Simulation summary

SnHPO4 (P21/c); r²SCAN+rVV10; constant-volume specific heat capacity at 298 K 0.497 kJ/(kg K)
Mn2FeWO6 (P1); r²SCAN+U; constant-volume specific heat capacity at 298 K 0.443 kJ/(kg K)